Calculated properties

formula; system; method; remark; Ns↑ − Ns↓ in the atom's PAW sphere [electrons]; p-orbital spin population in the atom's PAW sphere [electrons]; d contribution to the atomic spin moment inside the PAW sphere [electrons]
amorphous InGaZnO4 of low density (5.24 g/cm³); "In atom (neighbours O at 2.05, 2.10, 2.13, 2.18 and 2.19 Å; nearest metal Zn at 2.99 Å; 4.66 Å from the defect) at an O vacancy holding one H (charge 0; as H on metal; the missing O was bonded to 2 In and 1 Ga; nearest metals Ga at 1.9 Å, In at 2.3 Å, In at 2.4 Å, In at 2.9 Å and Ga at 3.2 Å)"; HSE06 on r2SCAN geometries; "a learned potential made the glass; this form is never the stable one in HSE06"; 0.004; 0.001; 0.000